Simulation summary

rev-vdW-DF2 predicts that adsorbed Al(CH3CH(CH2)CH3)I2 on γ-TiAl(110) with Al termination (remark: some starts fell apart, so it may be short-lived) has a minimum adsorbate–surface Al–Ti distance of 2.76 Å, a d_min(Al_ads-Al_surf) of 2.94 Å, a minimum adsorbate–surface I–Al distance of 2.70 Å, an Al–C bond distance in the adsorbate of 2.01 Å, a C-C bond length of the adsorbed species of 1.53 Å and a max. Al-I bond length (adsorbate) of 3.02 Å.
r2SCAN+rVV10 gives RuCp2 adsorbed on bare AlN(10-10) (adsorbed without dissociation, 1.08/nm²) (remark: partly dissociated, with a bond stretched by over 18%) a shortest Ru-Al bond length between adsorbate and surface of 2.66 Å, a shortest C-Al bond length between adsorbate and surface of 2.31 Å, a shortest Ru-N bond length between adsorbate and surface of 2.30 Å, a largest change in Ru–C bond distance upon adsorption of 2.220 Å, a largest change in C-C bond length on adsorption of -0.030 Å and a largest change in C–H bond distance upon adsorption of 0.024 Å.
r2SCAN+rVV10 gives one HF molecule on free-standing monolayer h-BN with a divacancy (dissociated and chemisorbed) (remark: bonds of the sheet break open; one such state, which may not be the lowest) a COM distance from the sheet midplane of 0.01 Å, an in-plane distance from the molecule's centre of mass to the defect centre of 0.76 Å, a Bader charge of the molecule's atoms together of -0.31 e, a minimum distance between H of the molecule and N of the sheet of 1.07 Å, a minimum distance between F of the molecule and B of the sheet of 1.49 Å and a F-H distance between the molecule's formerly bonded atoms of 2.044 Å.
PBEsol on r2SCAN+rVV10 geometries predicts that a shorted capacitor of polar (Pca21) Hf0.5Zr0.5O2 (001) between Cu(001) electrodes (8 cation planes thick, ordered alloy, fcc Cu strained to fit the film, abrupt single-domain model, polarization counted from cubic fluorite) (remark: the same calculation in HSE06 missed its lab check) has an electron barrier Φe at the interface with negative bound polarization charge of 1.64 eV, an EC − EF at the interface that the polarisation points towards of 1.68 eV, a hole barrier Φh at the interface with negative bound polarization charge of 2.39 eV and a Schottky barrier for holes ΦBp (P toward the contact) of 2.35 eV.
ωB97M-V//r2SCAN+rVV10 predicts that the reaction N-H* + Ru(EtCp)(dmpd) → N-Ru(EtCp)* + Hdmpd (first ligand exchange; dmpd = 2,4-dimethylpentadienyl) on β-Si3N4(0001) surface with 6.0 NH2/nm² and 6.0 NH/nm² (A = 1.50 nm² per surface cell) (remark: r2SCAN+rVV10 missed its lab check on barriers) has an Ea (relative to the adsorbed state) of 2.12 eV, a saddle-point energy relative to the separated reactants of 1.32 eV, a barrier for the back reaction of the adsorbed products of 0.64 eV and an overall energy barrier including desorption (largest rise from any state to a later one) of 2.12 eV.
r²SCAN predicts that Na interstitial in a-Cu50Ta50 (starting positions at the largest voids, after relaxation, mean over sites) (remark: a learned potential made the glass) has a net Bader charge on Na at the saddle point of the lowest-barrier jump of 0.72 e, a Bader atomic volume of Na at the saddle point of the lowest-barrier jump of 6.9 Å^3, an on-site magnetic moment of sodium at the saddle point of the lowest-activation-energy hop of 0.0 μ_B and a nearest-neighbour distance of Na at the saddle point of the lowest-barrier hop of 2.38 Å.
LAK on r2SCAN geometries gives an O atom (bonded to 1 In and 2 Ga at 1.84 to 2.27 Å) in amorphous 2:3:1 indium-gallium-zinc oxide (defect-free, melt-quenched sample 1) (remark: such values missed their lab check; a learned potential made the glass) a nuclear quadrupole coupling constant C_Q of ¹⁷O of 4.02 MHz.
ωB97M-V//ωB97X-D3(BJ) gives the gas-phase ligand exchange WH2Cp2 + Al(CH3)3 → WH2(CH3)Cp + Al(CH3)2Cp (remark: not checked against measurements; the saddle lies below the separated products; part of the path wasn't followed, so the barrier may be higher) a ΔH‡ (298 K, singlet path, vs. separated reactants) of 139.6 kJ mol⁻¹.
r²SCAN predicts that an O atom (bonded to 4 In; 3.98 Å from the defect) at an O vacancy (charge +2; the missing O was bonded to 3 In; nearest metals In at 2.3 Å, In at 2.4 Å, In at 2.5 Å, In at 2.8 Å and Ga at 3.7 Å) in amorphous In-Ga oxide (In:Ga = 3:1) (remark: not checked against measurements; a learned potential made the glass; without the cell's charged background, about 0.2 eV higher per unit of positive charge; with the core hole its sign may differ) has an O 1s binding energy shift without final-state effects, relative to the O average in the defect-free film of 0.16 eV and a change in the atom's initial-state O 1s binding energy on introducing the defect of 0.57 eV.
r²SCAN predicts that Si (Fd-3m) (in compression along [100], other stresses relaxed) has a strain perpendicular to both the compression axis and [010] at 12% axial shortening of 4.0 %, a strain perpendicular to both the compression axis and [010] at 14% axial shortening of 4.8 %, a strain perpendicular to both the compression axis and [010] at 16% axial shortening of 5.7 %, a strain perpendicular to both the compression axis and [010] at 18% axial shortening of 6.5 %, a strain perpendicular to both the compression axis and [010] at 20% axial shortening of 7.4 % and a strain perpendicular to both the compression axis and [010] at 22% axial shortening of 8.3 %.
rev-vdW-DF2//r2SCAN+rVV10 predicts that the reaction O-H* + SiMe2(NMe2)2 → O-SiMe2(NMe2)* + HNMe2 (first ligand exchange) on hydroxylated monoclinic HfO2(-111) with 2.3 terminal and 2.3 bridging OH/nm² (A = 1.31 nm² per surface cell) (remark: r2SCAN+rVV10 missed its lab check on barriers; a higher saddle may lie on the way; a lower path may exist; the barrier may be largely the molecule's release from another site) has an Ea (relative to the adsorbed state) of 0.88 eV, a saddle-point energy relative to the separated reactants of -0.22 eV and an overall energy barrier including desorption (largest rise from any state to a later one) of 0.88 eV.
r2SCAN+rVV10 predicts that RuO4 on the bare Cu2O(111) surface (adsorbed without dissociation, 0.81/nm²) (remark: partly dissociated, with a bond stretched by over 18%; a bond of the surface opens) has a Q_Bader(adsorbate), net of -2.08 e, a shift in the local vacuum level above the surface upon adsorption of 0.42 eV and an absolute value of the Hirshfeld magnetic moment on the adsorbate of 0.15 μ_B.